formula, space group, method, N(E) within ~0.4 eV of EF [states/eV per atom]
Ta₂MoCo₉, R3̄m, r2SCAN, 0.808